| Formula | Case | Method | Remark | Initial-state Ga 1s core-level binding energy shift relative to the Ga average in the defect-free film [eV] | Initial-state Ga 1s core-level binding energy shift relative to the same atom in the defect-free structure [eV] |
|---|---|---|---|---|---|
| amorphous-phase InGaZnO4 | Ga atom (bonded to 4 O; 2.99 Å from the defect) at interstitial H (charge +1; as a hydroxyl; nearest metals Ga at 2.5 Å, Zn at 2.5 Å, Zn at 2.7 Å, Ga at 2.8 Å and Ga at 3.0 Å) | r²SCAN | not checked against measurements; a learned potential made the glass; includes a lasting rearrangement of the glass; without the cell's charged background, about 0.2 eV higher per unit of positive charge; with the core hole its sign may differ | -0.06 | 0.16 |
| amorphous Ga2O3 | Ga atom (bonded to 4 O; 2.92 Å from the defect) at interstitial H (charge -1; as H on metal; nearest metals Ga at 1.5 Å, Ga at 2.9 Å, Ga at 2.9 Å, Ga at 3.0 Å and Ga at 3.3 Å) | r²SCAN | not checked against measurements; a learned potential made the glass; usually not the lowest form at this charge; without the cell's charged background, about 0.2 eV higher per unit of positive charge; with the core hole its sign may differ | -0.05 | -0.18 |